| crystal | symmetry | system | functional | remark | result |
|---|---|---|---|---|---|
| Sc5HfN6 | C2/m | -1% uniaxial strain along [100] | HSE06 | - | theoretical band gap 0.00 eV |
| Ni8Zn | I4/mmm | -1% uniaxial strain along [110] | PBEsol | - | magnetic moment 0.40 μB/atom |
| AgAuS (silver gold sulfide) | P2₁/m | - | HSE06+D3 | - | theoretical band gap 0.96 eV |
| Sc₂CuInO₅ (scandium copper indium oxide) | P3m1 | - | r2SCAN+rVV10 | - | volume 12.1 Å³/atom |
| SnMn₂SeS₂ | C2/m | on the lattice of SnPt2SeS2 | PBEsol | - | density of states within about 0.4 eV of the Fermi level 0.591 states/eV per atom; spin polarisation near the Fermi level -27.62 %; largest spin moment on one atom 4.088 μB |
| La₄H₁₁F | Cm | - | HSE06 | - | theoretical smallest direct gap 3.094 eV |
| PdSe₂Br₆ | P1̄ | - | SevenNet-0+D3(BJ) (machine-learned potential) | doubtful: it relaxed to a cell whose proportions differ from the given one's by over 8% | volume 30.4 Å³/atom |
| C38H22 | P21/c | at 2 GPa | GW (G₀W₀@r2SCAN) | - | theoretical smallest direct gap 2.481 eV |
| C4H10F4GeS2 | P21/c | at 4.5 GPa | r2SCAN+D3(BJ) | - | longest distance from C to its first shell of neighbours 1.088 Å; change in volume -14.15 % |
| Au₂Cu intermetallic | Cmcm | -1% biaxial strain in the (001) plane | WC | - | density of states within about 0.2 eV of the Fermi level 0.261 states/eV per atom |
| Mg₃NbIr₄ intermetallic | I4/mmm | - | mBEEF | doubtful: it includes the strain energy of another functional's geometry | formation energy -0.51 eV/atom |
| BaSiBi2 | Cmcm | - | HSE06 | doubtful | density of states within about 0.2 eV of the Fermi level 0.306 states/eV per atom |
| GeIBr2 | C2/m | - | r2SCAN+D3(BJ) | - | volume 38.2 Å³/atom |
| ZnV₂O₄ (zinc vanadium oxide) | I4₁/amd | +3% biaxial strain in the (001) plane | SOGGA | - | magnetic moment 0.00 μB/atom |
| MgIn₂Se₂Te₂ | C2 | -3.6% biaxial strain in the (001) plane, other dimensions held | PBEsol | - | hole mass (harmonic mean over directions) 0.172 m_e; energy relative to the unstrained cell 21.56 meV/atom; mean in-plane stress, positive in tension -3.341 GPa |
| MnGaAl₂ intermetallic | I4/mmm | - | HSE06 | doubtful | formation energy -0.08 eV/atom |